Simulation summary

We ran HSE06@PBE on a free-standing 2D crystal of SnGe₃Se₄ (+0.8% biaxial strain in its plane) (remark: doubtful) and found that its electron affinity is 3.1 eV. We ran PBE+D3(BJ) on a free-standing 2D crystal of Sb₂Te₃ (antimony telluride) (-3% biaxial strain in its plane) and found that its electron affinity is 3.7 eV.